Compound & Symmetry & Case & Method & Remark & Result \\
\hline
AlH(CH$_3$)Br(ads) → AlH(CH$_3$)(ads) + Br(ads) on Al-terminated Al$_3$Ti(110) & - & - & RPBE//rev-vdW-DF2 & - & energy barrier for the surface reaction from the adsorbed initial state 0.11 eV; apparent activation barrier, referenced to the gas-phase reactant -1.06 eV \\
gas-phase conversion of SnCl$_2$ to Sn(NH$_2$NH)Cl via protonolysis by N$_2$H$_4$ with release of HCl & - & - & ωB97X-D3(BJ) & - & ΔS of reaction at 1 bar and 298 K -16.2 J/(mol K); ΔZPE_rxn -12.5 kJ mol⁻¹ \\
a shorted capacitor of wurtzite GaN (0001) between Ti(0001) electrodes & - & 8 cation planes thick, hcp Ti strained to fit the film, single domain, planes counted from the interface that the polarization points away from & r2SCAN+rVV10 & not checked against measurements; an electrode reconstructed; an interface reacted & DOS(E$_F$) of cation plane 7 0.026 per eV per cation; DOS(E$_F$) of cation plane 8 0.14 per eV per cation \\
bare bixbyite In2O3(111) & - & N atom (in C2H6N; bonded to 2 C, and to 2 In of the surface) of the adsorbed product of the step SiMe3(NMe2) → SiMe3* + NMe2*, coverage 0.56 per nm² & PBEsol ΔSCF on r2SCAN+rVV10 geometries & not checked against measurements; the product may have lower forms & E$_B$(N 1s) − E$_B$(N 1s of N bonded to 2 C and one Si in SiMe3(NMe2) gas) -0.77 eV \\
monoclinic hafnia & - & Mg$_{Hf}$ center, charge -1, spin 1/2, about C1 symmetry, nucleus: O with 2 Hf at 1.98 to 2.00 Å and 1 Mg at 2.13 Å, 2.77 Å from the atom with the most spin & HSE06 & this charge is never the stable one & ¹⁷O hyperfine coupling (A$_{xx}$ + A$_{yy}$ + A$_{zz}$)/3 -3.13 MHz; ¹⁷O anisotropic hfi parameter (A∥ − a)/2 -4.02 MHz; ¹⁷O quadrupole coupling constant 1.17 MHz; asymmetry of the EFG tensor 0.05; integrated spin magnetization in the atom's Voronoi volume 0.021 electrons; s-orbital spin population in the atom's PAW sphere 0.001 electrons \\
gaseous HfCp(NMe2)2⁻ & - & singlet, anion of: (cyclopentadienyl)bis(dimethylamido)hafnium & ωB97X-D3(BJ) & more diffuse functions might bind the anion more; the ion is at best metastable & minimum Hf–C distance between central atom and ligand 2.392 Å; maximum Hf–C distance (central atom to ligand) 2.604 Å; center–ligand internuclear distance R(Hf–N) 2.096 Å; narrowest Cp-Hf-N angle 115 °; maximum Cp–Hf–N angle 130 °; ∠N–Hf–N 115 ° \\
4H-SiC & P63mc & P on Si's site next to interstitial H, on the hexagonal site of Si, net spin 1 μB at charge +1 and 0 μB at charge 0, in a metastable form at charge +1 & HSE06 + one-dimensional multiphonon theory & one charge is never the lowest (negative U); such values missed their lab check badly, and real capture can be far faster & direct MPE hole capture cross section at 300 K (initial charge 0) 7.9e-16 cm²; direct MPE hole capture cross section at 150 K (initial charge 0) 1.2e-15 cm²; direct MPE hole capture cross section at 450 K (initial charge 0) 6e-16 cm²; hole capture coefficient C$_p$ at 300 K by direct multiphonon capture, initial charge state 0 7.2e-09 cm³/s; thermal activation energy of σ$_p$ near 300 K, hole capture by the defect in charge state 0 -0.02 eV \\
clean Mo(110) & - & C atom (bonded to 3 H and C) of intact adsorbed butanal, surface coverage 0.89 nm⁻² & r2SCAN ΔSCF on r2SCAN+rVV10 geometries & its lab check passed, but had no case like this; the hole is probably overscreened in this small cell & C 1s XPS peak position on a Fermi-referenced binding-energy scale calibrated with one measured line 285.10 eV \\
solid Rh(acac)(C2H4)2 & - & Pnma molecular crystal, 4 f.u. per primitive cell & PBE0-D4//rev-vdW-DF2 & the same calculation in rev-vdW-DF2 missed its lab check on differences between like compounds; melting and decomposition are ignored; this method overstates metal-organics' vapor pressures, on average over tenfold & log10 of the 25 °C saturation vapor pressure in Pa 0.0; log10 of the 50 °C saturation vapor pressure in Pa 1.2; log10 of the 100 °C saturation vapor pressure in Pa 3.2; log10 of the 150 °C saturation vapor pressure in Pa 4.7; sublimation temperature at 1 Torr vapor pressure 344 K \\
gas-phase reaction Mn(OAc)2 → Mn(OAc) + OAc & - & - & ωB97M(2)//PBE0-D3(BJ) & not checked against measurements; the functionals disagree widely & DH_298 (bond dissociation enthalpy) 467.9 kJ mol⁻¹ \\
amorphous InGaZnO_x (In/Ga/Zn molar ratio 1/2/1) & - & Ga atom (bonded to 4 O; 3.41 Å from the defect) at an O vacancy holding one H (charge +1; as H on metal; the missing O was bonded to 1 In and 2 Ga; nearest metals Ga at 1.8 Å, In at 1.9 Å, Ga at 2.2 Å, Ga at 3.6 Å and Ga at 3.7 Å) & HSE06 on r2SCAN geometries & such values missed their lab check; a learned potential made the glass; includes a lasting rearrangement of the glass & quadrupole interaction constant C_Q of the ⁷¹Ga nucleus 17.5 MHz \\
SnO2 (P42/mnm) with Bi on 6.25% of the Sn sites (1.7×10²¹ cm⁻³) & - & periodic array of neutral dopants, at the undoped r2SCAN lattice, no spin-orbit coupling & HSE06 on r2SCAN geometries & not checked against measurements & calculated mean energy of the majority-spin Bi s level in the gap (above the valence band edge) 1.87 eV; calculated bottom of the majority-spin Bi s level in the gap (above the valence band edge) 1.80 eV; calculated top of the majority-spin Bi s level in the gap (above the valence band edge) 1.95 eV; filling of the majority-spin Bi s level in the gap 100 %; share on Bi of the majority-spin Bi s level in the gap 33 % \\
substrate-free Hf$_{0.5}$Zr$_{0.5}$O$_2$ film with a thickness of 8 cation layers, cut parallel to the (110) plane of the polar Pca21 crystal & - & c-axis polarization, alternating hafnium and zirconium planes, uncovered surfaces & r2SCAN+rVV10 & not checked against measurements & bond length averaged over cation layer 1 as counted from each of the two surfaces 2.068 Å; bond length averaged over cation layer 2 as counted from each of the two surfaces 2.132 Å; bond length averaged over cation layer 3 as counted from each of the two surfaces 2.135 Å; bond length averaged over cation layer 4 as counted from each of the two surfaces 2.140 Å \\
gallium arsenide & - & P$_{Ga}$ center, net spin moment: 1 μB for charge +1, 0 μB for charge 0, metastable defect configuration for charge 0 & DD-r2SCAN & the same atoms are lower as another defect & configuration-coordinate difference ΔQ between the q = +1 and q = 0 equilibrium geometries 1.86 amu^½ Å; ΔR$_{max}$ between charge states +1 and 0 0.08 Å \\
an extra Ru atom in amorphous La2Si2O7 & - & charge -1, mean over cells' lowest sites & r2SCAN & a learned potential made the glass & Bader effective charge of Ru, positive for electron loss 0.03 e; net magnetic moment (spin) 1 μ_B \\
amorphous In-Ga oxide (In:Ga = 1:2) & - & O atom (neighbours Ga at 1.87 Å (which has 4 O), Ga at 1.88 Å (3 O), Ga at 2.05 Å (5 O); 3.03 Å from the defect) at an O vacancy (charge +1; the missing O was bonded to 2 Ga; nearest metals Ga at 1.7 Å, Ga at 1.9 Å, Ga at 2.6 Å, In at 3.3 Å and In at 3.6 Å) & HSE06 on r2SCAN geometries & a learned potential made the glass; this form is never the stable one in HSE06 & s-orbital spin population in the atom's PAW sphere 0.004 electrons; p-projected spin density integrated over the atomic PAW sphere 0.072 electrons \\
amorphous InGaZnO_x (In/Ga/Zn molar ratio 1/1/4) & - & O atom (bonded to 1 Ga and 3 Zn; 2.97 Å from the defect) at an O vacancy holding two H (charge +2; as one H on metal and a hydroxyl; the missing O was bonded to 4 Zn; nearest metals Zn at 2.0 Å, Zn at 2.3 Å, Zn at 2.3 Å, Zn at 2.3 Å and Zn at 3.5 Å) & LAK on r2SCAN geometries & such values missed their lab check; a learned potential made the glass; the sign means little, as η is near 1 & electric quadrupole coupling constant C_Q of the O-17 nucleus 2.31 MHz \\
amorphous InGaZnO_x (In/Ga/Zn molar ratio 1/1/2) & - & Zn atom (neighbours O at 1.98, 1.98 and 2.02 Å; H at 1.61 Å; nearest metal Zn at 2.94 Å; 1.61 Å from the defect) at an O vacancy holding one H (charge -1; as H on metal; the missing O was bonded to 1 In, 1 Ga and 2 Zn; nearest metals Zn at 2.1 Å, In at 2.3 Å, Zn at 2.3 Å, Ga at 2.5 Å and Ga at 3.4 Å) & HSE06 ΔSCF on r2SCAN geometries & not checked against measurements; a learned potential made the glass; metals trap two of the electrons, and in HSE06 such forms are almost never as stable as charge +1; includes a lasting rearrangement of the glass; without the cell's charged background, about 0.2 eV higher per unit of positive charge & Zn 2p BE shift vs. mean Zn BE of the defect-free film 0.45 eV \\
second intermediate formed during Si–N scission of the Si3N4 model cluster SiF$_3$-N(SiH$_3$)$_2$ by OH⁻ in water & - & 3 further explicit waters, etchant at 1 mol/L, associative path; at this point: adduct & ωB97M-V/SMD//B3LYP-D4 & - & Si–N(leaving group) Wiberg bond index 0.61; IAO-derived charge of the silicon center 1.90 e; partial charge on the leaving nitrogen from intrinsic atomic orbital analysis -1.33 e \\
amorphous SiO2 with 4.1 OH per nm², carrying the product of O-H* + MoCp2H2 → O-MoH(C5H5)2* + H2 & - & reaction MoH(C5H5)2* + H2 → MoH2(C5H5)2* + H* (with that H on an atom that held the fragment), 1.45 nm² supercell, gas pressure 10 Pa & transition-state theory on rev-vdW-DF2//r2SCAN+rVV10 & not checked against measurements; a product has no bond to the surface, and might desorb; an approximate top, which may be no true saddle; one patch of a glass that a learned potential made; other bonds change too; the precursor's own reaction is doubtful; the slab has a lower form & log10(k$_{rev}$/s⁻¹) at 250 °C 2.1 \\
gas-phase reaction BH2(tBu) → BH3 + Me2C=CH2 & - & - & PBE0-D3(BJ) & - & magnitude of the imaginary frequency at the transition state 473 cm^-1; breaking C-H bond length in the transition state 1.742 Å; breaking B-C bond length in the transition state 1.755 Å; B···H separation in the TS structure for the nascent bond 1.235 Å \\
adsorbed CH$_3$CCCCH$_2$ on Al/Rh-terminated RhAl(110) & - & - & r2SCAN+rVV10//rev-vdW-DF2 & the same calculation in rev-vdW-DF2 missed its lab check & formation energy relative to CH$_4$(g) and H$_2$(g) 6.42 eV \\
the gas-phase reaction SiMeCl3 + NH3 → SiMeCl2(NH2) + HCl & - & - & transition-state theory on ωB97M-V//PBE0-D3(BJ) & not checked against measurements; the barrier from the reactants' complex may be much higher & log10 k$_{eff}$ (s⁻¹) per molecule at 100 Pa co-reactant pressure and 200 °C -3.7; log10 k$_{eff}$ (s⁻¹) per molecule at 100 Pa co-reactant pressure and 300 °C -2.6; log10 k$_{eff}$ (s⁻¹) per molecule at 100 Pa co-reactant pressure and 400 °C -1.9 \\
Al-terminated CsCl-type RuAl(100) with one adsorbed F atom per cell & - & 142 Å² surface cell & r2SCAN & - & mean length of the Al–F bonds joining the added atoms to the substrate 1.70 Å \\
Zr-doped wurtzite GaN with Zr on 6.25% of cation sites and charge-compensating vacancies on 2.08% of cation sites & - & fully relaxed, single Ga$_{44}$Zr$_3$N$_{48}$ SQS & r2SCAN+rVV10 & - & volume per cation 23.13 Å^3; unit-cell c/a ratio 1.619; average internal cell parameter u, in units of c 0.3811 \\
clean W(110) & - & surface W atom (bonded to 10 W, and to O of the adsorbate; level with the adsorbate-free surface's top heavy atom; one of 3 alike) beside the adsorbed product of the step MoO2Cl2 → MoOCl2* + O*, surface coverage 0.88 nm⁻² & PBEsol ΔSCF on r2SCAN+rVV10 geometries & its lab check passed, but had no case like this; the product may have lower forms & W 4f7/2 XPS peak position on a Fermi-referenced binding-energy scale calibrated with one measured line 31.43 eV; W 4f7/2 binding energy shift relative to the substrate peak 0.04 eV \\
amorphous Al$_2$O$_3$ surface bearing 7.2 OH groups per nm² & - & reaction O-H* + MoO2Cl2 → O-MoO2Cl* + HCl at a full inhibitor layer of acetylacetone (enol) (bound by Hacac + OH* → C5H7O2* + H2O; 3.6 per nm²), 1.11 nm² supercell, gas pressure 10 Pa & transition-state theory on HSE06-D3(BJ)//r2SCAN+rVV10 & not checked against measurements; one patch of a glass that a learned potential made; the slab has a lower form; with estimated vibrations & log10(net TOF / s⁻¹) at 250 °C, without competing reactions -7.7; log10(net TOF / s⁻¹) at 400 °C, without competing reactions -6.1; log10(net TOF / s⁻¹) at 550 °C, without competing reactions -5.0 \\
a-InGaZnO$_4$ & - & O atom (of a hydroxyl; neighbours Ga at 1.93 Å (which has 4 O), Ga at 1.95 Å (5 O); H at 0.978 Å; 0.98 Å from the defect) at interstitial H (charge +1; as a hydroxyl; nearest metals Ga at 2.4 Å, Ga at 2.5 Å, Zn at 2.7 Å, Ga at 3.0 Å and Ga at 3.1 Å) & r2SCAN ΔSCF & a learned potential made the glass; without the cell's charged background, about 0.2 eV higher per unit of positive charge & O 1s BE shift vs. mean O BE of the defect-free film 2.29 eV \\
pseudomorphic Mg on clean MgO(100) & - & film thickness of 3 monolayers & r2SCAN+rVV10 & - & work function 3.76 eV; nearest-neighbour distance between first-layer atoms and substrate O atoms 2.32 Å; absolute Hirshfeld spin moment per atom of the top layer 0.00 μ_B \\
gas-phase reaction MoEt4 → MoHEt3 + C2H4 & - & - & PBE0-D3(BJ) & not checked against measurements & ΔrH(298 K) 138.7 kJ mol⁻¹; reaction entropy ΔS$_r$ (298 K, 1 bar) 166 J/(mol K) \\
tetragonal (P42/nmc) Hf0.5Zr0.5O2 with La on 6.25% of the cation sites and compensating vacancies on 1.56% of the O sites & - & clamped to the polar phase's (111) plane at -3% biaxial strain, in its own lowest orientation, one quasi-random Hf15Zr15La2O63 cell & PBEsol & the same calculation in r2SCAN+rVV10 missed its lab check; the tetragonal cell is distorted, and is tetragonal only on average; functionals disagree widely & one third of the trace of the static dielectric tensor at fixed strain 25.4; out-of-plane static dielectric constant (constant strain, fourfold axis ~55° from the surface normal) 24.7; lowest principal static κ at fixed strain 18.8; intermediate principal value of the clamped static dielectric tensor 27.9; largest principal static relative permittivity ε^S 29.3 \\
a 5-layer stack of InSe in AbbA BccB AbbA BccB AbbA stacking & - & sites lettered from the bottom, anions in capitals & rev-vdW-DF2 & not checked against measurements & lattice parameter fixed to that of the isolated monolayer 4.035 Å; interlayer binding energy per van der Waals gap 15.87 meV/Å^2; Δφ (electrostatic potential in vacuum, above minus below) 0.0 mV; vertical electric polarisation P_2D (upwards taken as positive) 0.000 pC/m \\